Sc substituting for Al at the coincidence interface of Al3Sc(111) with Ti(0001), most stable site, one antisite atom per 0.87 nm², matched at 1:4 surface cells, rotated by 0°, Ti strained by -1.6% and -1.6% | DFT-r2SCAN (remark: an idealized interface, with no sites tried inside the Ti) | shortest Sc-Sc distance from the antisite atom 2.89 Å | shortest Sc-Al distance from the antisite atom 2.90 Å | Hirshfeld magnetic moment of the Sc antisite atom 0.00 μB | Voronoi volume of the Sc antisite atom 17.8 Å³